{"compound": "ordered Mg0.5Zn0.5Te", "space_group": "Pmn2_1, orthorhombic", "system": "free carriers (electrons)", "method": "r2SCAN with spin–orbit coupling", "maximum PF/τ at 300 K with a Seebeck coefficient of at least 100 μV/K in magnitude [×10¹⁰ W/(m K² s)]": 1.6, "maximum PF/τ at 600 K with a Seebeck coefficient of at least 100 μV/K in magnitude [×10¹⁰ W/(m K² s)]": 31}